DFT results

r2SCAN with semicore states run on amorphous InGaZnO4, O atom (bonded to 3 In and 1 Ga at 2.11 to 2.19 Å), quenched structure 6, no defects (remark: such values missed their lab check; a learned potential made the glass) finished: C_Q (e²qQ/h) of ¹⁷O = 1.45 MHz
r²SCAN run on amorphous In-Ga-Zn oxide (In:Ga:Zn = 3:1:2), O atom (bonded to 2 In, 1 Ga and 1 Zn at 1.85 to 2.31 Å), defect-free, quenched sample 2 (remark: such values missed their lab check; a learned potential made the glass) finished: C_Q (e²qQ/h) of ¹⁷O = 2.44 MHz, asymmetry ηQ of the quadrupole coupling tensor = 0.44
HSE06 on r2SCAN geometries run on In-Ga-Zn oxide (amorphous, 4:2:3 metal atomic ratio), O atom (bonded to 1 In, 1 Ga and 2 Zn; 2.97 Å from the defect) at an O vacancy (charge +2; the missing O was bonded to 3 In; nearest metals In at 2.3 Å, In at 2.4 Å, In at 2.7 Å, Ga at 3.0 Å and Zn at 3.1 Å) (remark: such values missed their lab check; a learned potential made the glass; includes a lasting rearrangement of the glass) finished: C_Q (e²qQ/h) of ¹⁷O = 3.23 MHz
r²SCAN run on In-Ga-Zn oxide (amorphous, 1:3:2 metal atomic ratio), O atom (bonded to 1 In, 1 Ga and 1 Zn; 3.12 Å from the defect) at an O vacancy (charge 0; the missing O was bonded to 1 In, 1 Ga and 1 Zn; nearest metals Zn at 1.5 Å, Ga at 1.6 Å, In at 2.5 Å, Ga at 3.1 Å and Ga at 3.1 Å) (remark: such values missed their lab check; a learned potential made the glass) finished: C_Q (e²qQ/h) of ¹⁷O = 4.77 MHz, asymmetry ηQ of the quadrupole coupling tensor = 0.60